Simulation summary

| formula | symmetry | functional | remark | total magnetic moment per atom [Bohr magnetons per atom] |
|---|---|---|---|---|
| cadmium zirconium nitride (CdZrN2) | #156 | r²SCAN+D4 | - | 0.00 |
| H2K2PbS3 | #1 | r²SCAN+rVV10 | - | 0.00 |
| CdIn2I8 | P-3 | rev-vdW-DF2 | - | 0.00 |
| PrH2F | I4/mmm | r²SCAN | 4f moments left out | 0.00 |
| PdAuAl intermetallic | #123 | r²SCAN | - | 0.00 |
| strontium arsenide (Sr10As9) | #166 | r²SCAN+rVV10 | the magnetic order is undecided | 0.05 |
| BeGeO4Pb | #82 | HSE | - | 0.00 |
| rubidium tellurite | #12 | r²SCAN+rVV10 | - | 0.00 |
| IInPbSe | #186 | r²SCAN | - | 0.00 |
| Ac2H | R3m | r²SCAN+rVV10 | - | 0.17 |
| zinc fluoride | #225 | r²SCAN+U | - | 0.00 |
| Li3Tl7 intermetallic | #186 | r²SCAN | - | 0.00 |
| Lu2Pd2Pb intermetallic | #65 | r²SCAN+rVV10 | - | 0.00 |
| hafnium trisulfide | #11 | HSE06+D3 | - | 0.00 |
| yttrium platinum germanide (YPt4Ge12) | #204 | GGA-PBEsol | - | 0.00 |
| rubidium sodium lutetium fluoride (RbNa2LuF6) | #86 | r²SCAN | - | 0.00 |
| bismuth scandium gallium oxide (Bi2ScGaO6) | #146 | HSE | - | 0.00 |
| Cl2Se2Th | #2 | r²SCAN+rVV10 | - | 0.00 |
| lithium lanthanum germanide (LiLaGe2) | #62 | r²SCAN | - | 0.00 |
| mercury platinum sulfide (HgPtS2) | #14 | HSE | - | 0.00 |
| ZnTiN2 | P-4m2 | r²SCAN | - | 0.00 |
| barium calcium antimonide (BaCaSb) | #139 | r²SCAN+rVV10 | - | 0.00 |
| AsCu2SiSr | #107 | r²SCAN | - | 0.00 |
| potassium barium indium bromide (KBaInBr4) | #9 | r²SCAN+rVV10 | - | 0.00 |